Rh7Zn (space group Fm-3m) by GGA-PBEsol (remark: without LO-TO splitting) -> highest phonon wavenumber at q = 0 (without LO–TO splitting) 264 cm-1
SiSe2 (space group Ibam) by HSE06+D3 -> calculated bandgap energy 2.9 eV [expt.: SiSe2 (phase not stated): band gap = 2.4 eV]